Computed values

Compound; Case; Functional; Remark; Core-level Ru 3d5/2 binding energy (from the Fermi level, calibrated to one measured line) [eV]; Core-level Ru 3d5/2 binding-energy shift (relative to the substrate's own line) [eV]
bare Ru(0001); "surface Ru atom (bonded to H and 9 Ru, and to C of the adsorbate; 0.1 Å above the adsorbate-free surface's top heavy atom; one of 4 alike) beside reacted HfCp2Me2 (split into C11H13Hf (on Ru) and CH3 (on Ru)), coverage 0.99 per nm²"; PBEsol ΔSCF on r²SCAN+rVV10 geometries; "its lab check passed, but had no case like this; other products may be lower"; 279.75; -0.24